Computed values

[r2SCAN-D4/SMD//B3LYP-D4 with no outer waters] aqueous conversion of [Ti(H2PO4)2(OH)3(H2O)]⁻ (octahedral, singlet, ligand bound by 2 phosphoryl O, protonated at phosphoryl O ×4) to [Ti(HPO4)(H2PO4)(OH)2(H2O)]⁻ (octahedral, singlet, ligand bound by 3 phosphoryl O, protonated at phosphoryl O ×3), balanced by liquid water; ligand, in any protonation state: phosphate (remark: not checked against measurements): standard free energy change ΔG° at 25 °C = -4.8 kJ/mol